Computed values

formula	system	theory	remark	result
(-111) facet of monoclinic HfO2 hydroxylated to 2.3 terminal and 2.3 bridging OH sites per nm²	band of the bend of OH bonded to two Hf (the lower in wavenumber of 2 such; one mode per cell) at the reacting site before the step O-H* + InMe3 → O-InMe2* + CH4, cell covering 1.3 square nanometres	PBEsol	not checked against measurements; rough, from few k-points	IR band intensity per simulation cell (sum over both field directions parallel to the surface) 150 km/mol
clean 2×1-reconstructed Si(001) surface	band of the As-H stretch of AsH2 bonded to Si (the higher in wavenumber of 2 such; one mode per cell) at the reacting site after the step AsH3(g) → AsH2* + H* (at the two atoms of one dimer (bare Si and bare Sn)), cell covering 2.4 square nanometres	r2SCAN+rVV10	not checked against measurements; the product may have lower forms	per-cell infrared absorption intensity for light polarized normal to the surface 3.1 km/mol
H-terminated 4H-SiC(0001) (one H per surface Si atom)	band of the bend of SiH bonded to three C (8 modes per cell) at the reacting site after the step Si-H* + Hf(NMe2)4 → Si-Hf(NMe2)3* + HNMe2, cell covering 1.0 square nanometres	r2SCAN+rVV10	not checked against measurements; the product may have lower forms; less sure, as it couples to atoms that were held	per-cell infrared absorption intensity for light polarized normal to the surface 1.4 km/mol
amorphous SiO2 with 4.1 OH per nm²	band of the Hf-Cl stretch of Cl bonded to Hf (mixed with the torsion of OH bonded to Si; 2 modes per cell) at the reacting site after the step O-H* + HfCl4 → O-HfCl3* + HCl, 1.5 nm² cell	r2SCAN+rVV10	not checked against measurements; one small patch, and a learned potential made the glass; the product may have lower forms; less sure, as it couples to atoms that were held	per-cell infrared absorption intensity for light polarized normal to the surface 32 km/mol
amorphous InGaZnO4 with a surface OH density of 6.9 nm⁻²	band of the In-O stretch of OH bonded to In and Zn (mixed with the Al-O stretch of O bonded to Al, Ga and In; Ga-O stretch of O bonded to Al, Ga and In; 2 modes per cell) at the reacting site after the step O-H* + O-AlMe2* → (O)2AlMe* + CH4 (earlier: AlMe3 monomer binds at O-H and loses Me as CH4), cell covering 1.2 square nanometres	r2SCAN+rVV10	not checked against measurements; one small patch, and a learned potential made the glass; noisy force constants; the product may have lower forms	per-cell infrared absorption intensity for light polarized normal to the surface 30 km/mol
OH/H-terminated AlN(10-10) (one OH on each surface Al, one H on each surface N)	band of the O-H stretch of weakly hydrogen-bonded OH bonded to Al (3 modes per cell) at the reacting site before the step O-H* + Hf(NMe2)4 → O-Hf(NMe2)3* + HNMe2, cell covering 0.9 square nanometres	PBEsol	not checked against measurements	per-cell infrared absorption intensity for light polarized normal to the surface 37 km/mol
adsorbate-free Ir(111)	band of the C-C stretch of CH3 bonded to C (mixed with the antisymmetric deformation of CH3 bonded to C; one mode per cell) at the reacting site after the step Pt(MeCp)Me3 → Pt(MeCp)Me2* + Me*, cell covering 1.0 square nanometres	r2SCAN+rVV10	not checked against measurements; other bonds also changed, which the equation doesn't show; the product may have lower forms	per-cell infrared absorption intensity for light polarized normal to the surface 6.5 km/mol
bare InAs(110) surface	band of the C-H stretch of CH3 bonded to N (the lower in wavenumber of 2 such; one mode per cell) at the reacting site after the step SiMe3(NMe2) → SiMe3* + NMe2*, cell covering 1.6 square nanometres	rev-vdW-DF2	not checked against measurements; the product may have lower forms	per-cell infrared absorption intensity for light polarized normal to the surface 8.5 km/mol
OH-terminated α-Al2O3(0001) with 15.3 bridging OH nm⁻²	band of the bend of OH bonded to two Al (the highest in wavenumber of 3 such; 3 modes per cell) at the reacting site before the step O-H* + Si(nPr)Cl3 → O-Si(nPr)Cl2* + HCl, cell covering 1.4 square nanometres	PBEsol	not checked against measurements; rough, from few k-points	IR band intensity per simulation cell (sum over both field directions parallel to the surface) 550 km/mol
adsorbate-free Mo(110)	band of the bend of CH bonded to two C and Mo (mixed with the C-C stretch of CH bonded to two C and Mo; the highest in wavenumber of 6 such; one mode per cell) at the reacting site after the step aniline → NHPh* + H* (aniline dissociates at a bond to H), cell covering 1.1 square nanometres	r2SCAN+rVV10	not checked against measurements; the product may have lower forms	per-cell infrared absorption intensity for light polarized normal to the surface 0.0 km/mol
adsorbate-free Al(111)	band of the C-H stretch of CH3 bonded to N (the lower in wavenumber of 2 such; one mode per cell) at the reacting site after the step SiMe3(NMe2) → SiMe3* + NMe2*, cell covering 1.1 square nanometres	PBEsol	not checked against measurements; the product may have lower forms	per-cell infrared absorption intensity for light polarized normal to the surface 27 km/mol
Ge(110) surface with all other sites capped by H	band of the bend of GeH bonded to three Ge (4 modes per cell) beside the reacting site before the step BH3(g) → BH2* + H* (at two bonded surface atoms (bare Ge and bare Ge)), cell covering 1.4 square nanometres	PBEsol	not checked against measurements	per-cell infrared absorption intensity for light polarized normal to the surface 1.9 km/mol